Simulation summary

| Crystal | Symmetry | Theory | Remark | Result |
|---|---|---|---|---|
| Mg2Y2Au2AgZn | P-4m2 | r2SCAN+SOC | - | volume 20 Å³/atom |
| ZnAlAsSe | R3m | r2SCAN-L | - | formation energy -0.7 eV/atom |
| Mn2CdHgS3Se | Pm | DFT-r2SCAN | not the ground state | lowest optical phonon at the zone centre (negative if imaginary) 26.05 cm⁻¹ |
| Nb4CN | I-4m2 | DFT-PBEsol | - | elastic constant C33 258.9 GPa; elastic constant C44 79.24 GPa; Drude plasma energy (mean over directions) 3.332 eV; Drude plasma energy (in the basal plane) 3.754 eV; Drude plasma energy (along c) 2.261 eV; resistivity times mean free path, ρλ (mean over directions) 12.21 10⁻¹⁶ Ω m² |
| MgPo | F-43m | PET-MAD-S 1.6 (machine-learned potential) | - | bulk modulus 31 GPa |
| Sc6BiSb3Te2 | C2 | PET-OMat-S (machine-learned potential) | - | bulk modulus 61 GPa |
| Pb2BiI | R-3m | DFT-PBEsol | - | volume 36 Å³/atom |
| MgZnSi2P4 | I-4 | PET-MAD-S 1.6+D3(BJ) (machine-learned potential) | - | mean lattice thermal conductivity at 300 K 19.75 W/(m K); lattice thermal conductivity across the c axis at 300 K 19.95 W/(m K); lattice thermal conductivity along the c axis at 300 K 19.36 W/(m K); mean lattice thermal conductivity at 300 K with a single isotope of each element 20.45 W/(m K) |